Simulation summary

compound & space group & system & method & remark & result \\
\hline
Pb₂TiRuO₆ & I4/m & - & SevenNet-l3i5 (machine-learned potential) & - & mean atomic volume 13 Å³/atom \\
Sc₄In₃N₇ & C2/m & - & SevenNet-l3i5 (machine-learned potential) & - & mean atomic volume 12 Å³/atom \\
ReMoS4 & R3m & - & LAK & - & DOS within ~0.2 eV of EF 0.617 states/eV per atom \\
VGe₃ & Pm3̄n & - & GGA-PBE & - & ρ_calc 6.741 g/cm3; ⟨dNN⟩ 2.624 angstrom; lattice constant a 5.097 angstrom; average distance from the V site to its 12 nearest neighbors 2.850 angstrom \\
Ag₄C₂N₃F₃ & P6̄2m & - & r2SCAN+D4 & - & DOS within ~0.4 eV of EF 0.431 states/eV per atom \\
SbTaC₂ & R3m & - & r2SCAN+rVV10 & - & lowest zone-center optical phonon frequency (negative if imaginary) 75.54 cm-1 \\
TiSiC₂ & R3m & - & GGA-PBE & - & computed direct gap Eg,dir 1.390 eV \\
NiCuIn & P3m1 & - & DFT-LDA & doubtful: it includes the strain energy of another functional's geometry & formation energy per atom 0.1 eV/atom \\
Ga₄NPAs₂ & I4̄ & +1% (001) biaxial strain & BLYP & - & mean atomic volume 21 Å³/atom \\
Fe₅Co₃Pt₂ & P4/mmm & - & WC & doubtful: it includes the strain energy of another functional's geometry & formation energy per atom -0.1 eV/atom \\
calcium nitride hydride & P3̄m1 & under +1.5% shear between [112̄0] and [11̄00] & GGA-PBE & - & computed direct gap Eg,dir 1.737 eV \\
ScAsSe2Te & - & sheet & GGA-PBE & doubtful & ionisation energy 4.8 eV \\